A defect pair of an As vacancy and a Be-for-Ga substitution in GaAs (charge -1, spin 1/2, about Cs symmetry, nucleus: As with 4 Ga at 2.44 to 2.49 Å, 2.49 Å from the atom with the most spin, mean of 2 alike) was studied in r²SCAN on HSE06 geometries (remark: this charge is never the stable one), where its C_Q(⁷⁵As) equals 26.6 MHz and its ∫(ρ↑ − ρ↓) dV over the atom's Voronoi cell equals 0.058 electrons. A Bi-for-Y substitution in C-type Y2O3 (6-coordinate Y site, mean Y–O bond length 2.28 Å, spin-only moments 1 μB (charge -3) and 0 μB (charge -4)) was studied in HISS (remark: one charge is never the lowest (negative U); it has rearranged away from the named sites; the same atoms are lower as another defect; the host also self-traps holes; such values missed their lab check), where its photon energy of vertical emission on hole capture at charge -4, if radiative equals 4.78 eV. A defect pair of H in an interstitial position and a Zn-for-Cu substitution in Cu2O in Pn-3m (charge 0, C1 but nearly Cs symmetry, atom: the defect's H, with 1 Zn and 3 Cu as neighbours) was studied in r²SCAN (remark: the structure may be metastable in r2SCAN), where its largest principal self-force constant with all other atoms frozen equals 9.07 eV/Å², its on-site force constant along the intermediate principal axis (all other atoms fixed) equals 1.94 eV/Å², its lowest eigenvalue of the single-atom Hessian (all other atoms frozen) equals 0.73 eV/Å² and its harmonic zero-point energy difference (H minus D) equals 49 meV. The band of the Ir-H stretch of IrH bonded to 9 Ir (one mode per cell) at the reacting site after the step OH* → O* + H* (earlier: OH is adsorbed alone) on clean Ir(111) surface (supercell cross-section 1.0 nm²) was studied in rev-vdW-DF2 (remark: such values missed their lab check in r2SCAN+rVV10; the product may have lower forms), where its harm. freq. equals 2134 cm-1. the reaction Ru(Me-amd)2(CO)2* → Ru(CH3NC(CH3)NCH2)(Me-amd)(CO)2* + H* on Ru(0001) precovered with 5.7 NH per nm² (1.59 nm² cell, Me-amd: N,N'-dimethylacetamidinate) was studied in harmonic transition-state theory on r²SCAN+rVV10//rev-vdW-DF2 (remark: the same calculation in rev-vdW-DF2 missed its lab check on clean surfaces' barriers; may be too fast, as any rise to the separated fragments isn't counted), where its log10 of the rate constant of the forward reaction in s⁻¹ at 200 °C equals 9.5, its log10 of the rate constant of the forward reaction in s⁻¹ at 300 °C equals 10.1, its log10 of the rate constant of the forward reaction in s⁻¹ at 400 °C equals 10.6 and its decadic logarithm of the reactive sticking coefficient at 300 °C in the absence of blocking by the layer equals 0.0. Within DD-PBE0 on HSE06 geometries, a defect pair of a Ti-for-Hf substitution and an Al-for-Si substitution in hafnon (HfSiO4) (charge +2, spin 3/2, about C1 symmetry, nucleus: O with 1 Si at 1.66 Å and 1 Hf at 2.11 Å, 3.49 Å from the atom with the most spin) is found to have a ¹⁷O isotropic hyperfine coupling constant of -17.8 MHz, a ¹⁷O dipolar hyperfine coupling T (A∥ = a_iso + 2T) of -34.5 MHz, an e²qQ/h for ¹⁷O of -10.6 MHz and a ∫(ρ↑ − ρ↓) dV over the atom's Voronoi cell of 0.638 electrons. Within r²SCAN on HSE06 geometries, a Zn-for-Al substitution in AlN (charge 0, spin 1/2, about C3v symmetry, nucleus: Al with 4 N at 1.89 to 1.90 Å, 4.91 Å from the atom with the most spin, mean of 3 alike) is found to have an e²qQ/h of ²⁷Al of 1.23 MHz and a ∫(ρ↑ − ρ↓) dV over the atom's Voronoi cell of 0.003 electrons. Within LAK on r²SCAN geometries, cadmium-doped GaAlAs2 (P-4m2) with [Cd_Ga] = 1.4×10²¹ cm⁻³ (12.5% of that sublattice) (ordered alloy, periodic dopants in charge state q = 0, undoped lattice parameters from r2SCAN, w/o SOC) (remark: not checked against measurements) is found to have a change in VBM energy due to doping, with the host atom cores as reference of 0.195 eV, a spectral weight retained by the valence band edge of 88 %, a fraction of the valence band edge state on cadmium of 5.8 %, a ΔE_CBM (doped minus undoped, host cores aligned) of 0.191 eV, a Bloch character retained by the conduction band edge of 89 % and a proportion of the CBM wavefunction residing on Cd of 2.4 %. The recoil ejection of H from the surface of H-covered Si(111) with one H adsorbed on each first-layer Si atom (outermost H held by 1 H-Si bond to the surface, knocked at 50° to the outward normal with a random open azimuth, 4.932 eV recoil, single trajectory, 1.15 nm² slab cell, 0 K) was studied in r²SCAN molecular dynamics, where its peak retarding force on the recoiling hydrogen atom equals 2.67 eV/Å, its outward normal displacement of H at peak force equals 0.39 angstrom, its polar angle of the outgoing velocity as the H comes free equals 76 degrees, its lateral KE of the ejected H as it comes clear equals 1.28 eV, its substrate kinetic energy as the hydrogen atom escapes from the surface equals 0.03 eV and its maximum displacement magnitude among slab atoms when the H recoil has just cleared the surface equals 0.09 angstrom. An O atom (neighbours Ga at 1.92 Å (which has 3 O), Zn at 1.93 Å (4 O), In at 2.17 Å (6 O), In at 2.50 Å (4 O); 2.44 Å from the defect) at an O vacancy holding one H (charge -1; as H on metal; the missing O was bonded to 2 In and 2 Ga; nearest metals In at 1.6 Å, In at 2.1 Å, Ga at 2.2 Å, Ga at 2.3 Å and Zn at 3.4 Å) in amorphous 2:3:1 indium-gallium-zinc oxide was studied in LAK ΔSCF on r²SCAN geometries (remark: not checked against measurements; a learned potential made the glass; metals trap two of the electrons, and in HSE06 such forms are almost never as stable as charge +1; without the cell's charged background, about 0.2 eV higher per unit of positive charge), where its O 1s XPS binding energy shift vs. the mean over O atoms in the defect-free film equals -0.13 eV. Within r²SCAN on HSE06 geometries, a defect pair of a substitutional N dopant and a substitutional C dopant in Ge (at the measured lattice, charge -2, spin 1/2, about C1 symmetry, nucleus: Ge with 4 Ge at 2.45 to 2.48 Å, 4.32 Å from the atom with the most spin) (remark: probably depends on the cell's size; the isotropic part lacks core polarization) is found to have a ⁷³Ge isotropic HF parameter a of -8.64 MHz and a ⁷³Ge dipolar hyperfine constant T (A∥ = a_iso + 2T) of -2.17 MHz. the elementary step OC(O)CHC(O)O* + * → OC(O)CC(O)O* + H* on Pt(111) was studied in rev-vdW-DF2, where its r(C···H) of the scissile bond in the transition structure equals 1.54 angstrom, its magnitude of the TS imaginary frequency with the slab atoms held fixed equals 749 cm-1, its net Bader charge of the adsorbate at the transition state equals -0.83 e and its ΔZPE‡ (forward) equals -0.16 eV. A Sb-for-Zn substitution in ZnTe (lowest formation energy configuration for each q) was studied in HSE (remark: not checked against measurements), where its (0/+) charge transition level above the VBM equals 1.40 eV, its pressure dependence of the (+1/0) level above E_V, d(E_T − E_V)/dP equals -32 meV/GPa and its pressure coefficient of the energy separation from the (+1/0) level up to the CBM equals 141 meV/GPa. the aqueous cleavage of the Ge-N bond of GeF3-NHGe(OH)3 (a cluster model of the oxidised surface of a nitride of Ge) by HF (3 further explicit waters, etchant at 1 mol/L, associative path) was studied in ωB97M-V/SMD//B3LYP-D4 (remark: this method missed its lab check; in ωB97M-V/SMD it lies below a neighboring minimum, so is no barrier from that side), where its TS2 free energy referenced to the free reactants (H-transfer step, T = 25 °C) equals 9.0 kJ/mol and its relative free energy of TS3 (2 H transfers, 25 °C, isolated reactants = 0) equals 11.6 kJ/mol. Within ωB97X-D3(BJ), gaseous LaCp2(SH) (name: bis(cyclopentadienyl)(sulfanyl)lanthanum) is found to have a vibrational zero-point energy of 4.812 eV. a 6L WSe2 stack with AbA BcB CaC BcB AbA BcB stacking (stacking order: bottom → top, anions: uppercase) was studied in rev-vdW-DF2 with spin-orbit coupling (remark: not checked against measurements), where its VBM at Γ relative to the vacuum level above equals -5.009 eV, its fraction of the VBM probability density in layer 1 from the bottom equals 3 %, its fraction of the VBM probability density in layer 2 from the bottom equals 22 %, its fraction of the VBM probability density in layer 3 from the bottom equals 42 %, its fraction of the VBM probability density in layer 4 from the bottom equals 26 % and its fraction of the VBM probability density in layer 5 from the bottom equals 7 %. The band of the antisymmetric C-H stretch of CH2 bonded to C and Si (one mode per cell) at the reacting site after the step N-H* + Si(nPr)(OMe)3 → N-Si(nPr)(OMe)2* + MeOH on β-Si3N4(0001) with 6.0 NH2 and 6.0 NH per nm² (1.5 nm² cell) was studied in rev-vdW-DF2 (remark: such values missed their lab check in r2SCAN+rVV10; the product may have lower forms), where its harm. freq. equals 2938 cm-1. the gas-phase conversion of Ta(CH3O)2(OH)3 to Ta(CH3O)(OH)4 via protonolysis by H2O with release of CH3OH was studied in transition-state theory with Eckart tunneling on ωB97M-V//ωB97X-D3(BJ) (remark: this method missed its lab check on rates; overstated, as the saddle lies below the reactants), where its log10 of the high-pressure-limit rate constant (cm³ molecule⁻¹ s⁻¹) at 100 °C equals -13.3, its log10 of the high-pressure-limit rate constant (cm³ molecule⁻¹ s⁻¹) at 200 °C equals -13.3, its log10 of the high-pressure-limit rate constant (cm³ molecule⁻¹ s⁻¹) at 300 °C equals -13.4 and its log10 of the high-pressure-limit rate constant (cm³ molecule⁻¹ s⁻¹) at 400 °C equals -13.3. the combined attack of HF and H3O⁺ on a ZrF3-OZr(OH)3 cluster representing ZrO2 with Zr–O bond rupture in aqueous medium (3 more waters included explicitly, 1 mol dm⁻³ etchant with its components already associated, metal first takes up the new ligand) was studied in ωB97M-V/SMD//B3LYP-D4 (remark: this method missed its lab check; the metal has fewer neighbors than in many solids, so may react far more easily than its film; the metal may hold too few waters; ωB97M-V's barriers on metals are below measured ones; forms with a further bridge, which can be much lower, were left out), where its largest free energy barrier at 25 °C measured from the reactants or any preceding minimum equals 40.7 kJ/mol and its log10 of the reaction rate per bond in 1/s from the Eyring equation at 25 °C with the preassociated etchant complex at 1 M equals 5.7. a Ga vacancy near the interface of SiO2 on the polar faces of Al0.25Ga0.75N (in Al0.25Ga0.75N, 3.9 Å from interface 2 (Al0.25Ga0.75N (000-1), N face, against SiO2), 4 N neighbours) was studied in HSE (remark: one site in one model; not converged with the cell's size; an unsure charge correction; this method missed its lab check), where its -1/-2 trap level above the Al0.25Ga0.75N valence band edge equals 1.67 eV, its trap depth below the Al0.25Ga0.75N conduction band edge, -1/-2 transition equals 2.05 eV, its (-1/-2) charge transition level above the VBM of amorphous SiO2 equals 2.60 eV, its trap level (-1/-2) below E_C of a-SiO2 equals 4.87 eV, its -2/-3 trap level above the Al0.25Ga0.75N valence band edge equals 2.21 eV and its trap depth below the Al0.25Ga0.75N conduction band edge, -2/-3 transition equals 1.51 eV. Within HSE, a Ca-for-Ge substitution in zinc-blende Ge0.5Si0.5 (remark: not converged with the cell's size; a charge may not be stable; unreliable, as a larger cell changes the relaxation energy greatly) is found to have an E_rel (h⁺ capture at q = -2) of 0.27 eV. Within ωB97M-V/SMD//B3LYP-D4, aqueous H2O2 oxidation, with HF participating, of the Ge–Si bond in a cluster mimicking SiGe (Ge(OH)3-SiH3) (microsolvated by 3 additional waters, 1 M etchant with its components preassociated, oxidation via a stepwise route) (remark: this method missed its lab check; in ωB97M-V/SMD it lies below a neighboring minimum, so is no barrier from that side) is found to have a relative free energy of TS3 (2 H transfers, 25 °C, isolated reactants = 0) of -5.2 kJ/mol. Within transition-state theory on rev-vdW-DF2 with r²SCAN+rVV10's prefactor, an isolated Cl adatom on clean wurtzite ZnO(10-10) (remark: the same calculation in r2SCAN+rVV10 missed its lab check on barriers) is found to have a Γ_hop per path in the easiest direction at 25 °C of 1.5e+08 s⁻¹, a Γ_hop per path in the easiest direction at 100 °C of 1.2e+09 s⁻¹, a Γ_hop per path in the easiest direction at 250 °C of 1.3e+10 s⁻¹ and a Γ_hop per path in the easiest direction at 400 °C of 5e+10 s⁻¹. The reaction Ga(HCOO)* + 2 F* → Ga vacancy + GaF2(HCOO)(g) at a top Ga atom (originally bonded to 6 F) on GaF3(01-12) (6-fold coordinated site) (2.01 nm^2 surface supercell) was studied in RPBE//r²SCAN+rVV10 (remark: not checked against measurements; a state may be metastable), where its E_des(etch product) equals 2.24 eV. Within r²SCAN, Re solute atom at the Σ3 (112) symmetric tilt grain boundary about [1-10] in fcc Cu (areal solute density 1/0.63 nm⁻²) (remark: not checked against measurements) is found to have a solute energy at the fracture surface, left in place after cleavage, relative to substitutional solution in bulk Cu (negative = segregates) of 0.59 eV. Within rev-vdW-DF2, the reaction HCO* → CH* + O* on Al/Co-terminated CoAl(110) precovered with 3.3 Al(CH3) per nm² (0.91 nm² cell) (remark: the program warned about an electronic state) is found to have a r(C···O) of the scissile bond in the transition structure of 1.73 angstrom, a magnitude of the TS imaginary frequency with the slab atoms held fixed of 462 cm-1, a net Bader charge of the adsorbate at the transition state of -1.62 e and a ΔZPE‡ (forward) of -0.05 eV. A defect pair of a Nb-for-Zr substitution and a Ga-for-Zr substitution in baddeleyite (ZrO2) (charge -1, spin 1/2, about C1 symmetry, nucleus: O with 3 Zr at 2.15 to 2.27 Å and 1 Nb at 2.25 Å, 2.25 Å from the atom with the most spin) was studied in r²SCAN on HSE06 geometries, where its e²qQ/h for ¹⁷O equals 0.71 MHz and its ∫(ρ↑ − ρ↓) dV over the atom's Voronoi cell equals 0.021 electrons. W substituting for Al at the Σ11 (113)[1-10] symmetric tilt grain boundary in L12 Al3Sc (one solute atom per 1.11 nm²) was studied in GGA-PBEsol (remark: not checked against measurements), where its effect of solute on work of separation, per solute atom, Rice-Wang (positive = cohesion-enhancing, negative = embrittling), ground-state solute site on either fracture surface equals 0.23 eV. Within HSE, S on O's site next to Y on Hf's site in monoclinic HfO2 in P21/c (charge 0, spin 1/2, on the O site with 3 Hf at a mean 2.08 Å, about C1 symmetry, nucleus: O with 3 Hf at 2.11 to 2.24 Å and 1 Y at 2.32 Å, 2.92 Å from the atom with the most spin) (remark: this charge is never the stable one) is found to have a p-orbital spin population in the atom's PAW sphere of 0.028 electrons. TiN in Fm-3m (in shear on (111) along [11-2], other stresses relaxed) was studied in r²SCAN, where its d(Ti–N) of the most stretched bond at shear strain γ = 0% equals 2.116 angstrom, its d(Ti–N) of the most stretched bond at shear strain γ = 1.4% equals 2.122 angstrom, its d(Ti–N) of the most stretched bond at shear strain γ = 3.5% equals 2.133 angstrom, its d(Ti–N) of the most stretched bond at shear strain γ = 7% equals 2.152 angstrom, its d(Ti–N) of the most stretched bond at shear strain γ = 10.5% equals 2.173 angstrom and its d(Ti–N) of the most stretched bond at shear strain γ = 14% equals 2.196 angstrom. Within RPBE-D3//r²SCAN+rVV10, MoO2Cl2 adsorbed on bare tetragonal SrTiO3(001), SrO-ended (coverage 0.83 per nm², intact) (remark: not checked against measurements; the real surface's reconstruction is left out) is found to have an E_ads (negative for stable adsorption) of -3.69 eV. Al(CH3)3(ad) on a Rh(211) slab preloaded with 1.7 acac ligands per nm² (1.78 nm² cell, acac: acetylacetonate) was studied in rev-vdW-DF2 (remark: an adsorbed state may be short-lived; it may split as it lands), where its shortest Al–Rh bond length between adsorbate and surface equals 2.43 angstrom, its shortest C–Rh bond length between adsorbate and surface equals 2.13 angstrom and its largest Al-C bond length inside the adsorbate equals 2.42 angstrom.